DFT results

Crystal, Space group, System, Functional, Volume per atom [Å³/atom]
GaAlNAs, Pmm2, -0.75% uniaxial strain along [100], r²SCAN, 16.0